Calculated properties

DFT (r2SCAN) predicts that a (11-26) slab of ScNi3 (R-3m) has a surface energy of 2.13 J/m2.
DFT (r2SCAN) predicts that a neutral O vacancy in LaMnHfTiO6 (P2/c) (O-rich) has a defect formation energy of 6.21 eV.
r2SCAN+rVV10 predicts that RbPb2BiSe4 (R-3m) has a volume of 30.7 Å³/atom.
r2SCAN+U gives a (10-1) slab of β′-MoO3 (remark: perhaps lowered by a distortion) a surface energy of 0.50 J/m2.
HSEsol gives BaH2 (Fm-3m) a net moment of 0.00 μB/atom.
DFT (r2SCAN) predicts that Ru2IrPt2Au2 (Pnma) has a net moment of 0.00 μB/atom.
r2SCAN+rVV10 gives MoCuCd6As16 (I222) a volume of 23.6 Å³/atom.
DFT (r2SCAN) predicts that Na4Li2(O2)(SO4)2 (I4/mmm) has a density of 2.61 g/cm³, an energy above competing phases of 51 meV/atom and a cohesive energy of 4.14 eV/atom.